DFT results

Calculations on the (100) face of Ba₂InO₃Br (space group P4/nmm, no. 129) (4.2 Å thick) with DFT (r2SCAN) yield a surface energy per unit area of 0.7 J m-2. With DFT (r2SCAN), we obtain for Ti₄SiGeW₂C₈ (space group Cm, no. 8) an average nearest-neighbor distance around Si (CN = 4) of 1.929 Å and an average nearest-neighbor distance around Ge (CN = 4) of 2.013 Å. Calculations on the (100) face of calcium nickel antimonide (CaNiSb₂) (space group P4/nmm, no. 129) (6.5 Å thick) with mBEEF yield a calculated bandgap energy of 0.0 eV. Calculations on the point defect Pb_In (site 2 of 2) in gadolinium indium oxide (Gd₃InO₆) (space group R3̄, no. 148) (substituted fraction x = 1/4) with DFT (PBEsol) yield a total spin moment ms of the cell of 83 μ_B and a highest spin moment of any atom of 6.843 μ_B. With DFT (PBEsol), we obtain for NiAs-type SnCu (space group P6₃/mmc, no. 194) an electronic density of states near the Fermi level (within about 0.4 eV) of 0.340 states/eV per atom. With MACE-MPA-0+D3(BJ) (machine-learned potential), we obtain for Cs₂MgZnAg₂S₄ (space group C222, no. 21) a heat of formation of -1.0 eV/atom. With DFT (PBEsol), we obtain for Nb3SiN (space group Cmcm) (remark: without LO-TO splitting) an ω_max(Γ) of 604 cm⁻¹. Calculations on the (11-20) surface of FeCo5Pd2 (space group P3m1) (6.4 Å film) with DFT (r2SCAN) yield a WF of 4.4 eV.